Simulation summary

At the DFT-r2SCAN level, Fe3HfB2 (P6/mmm) shows a volume of 10.5 Å³/atom.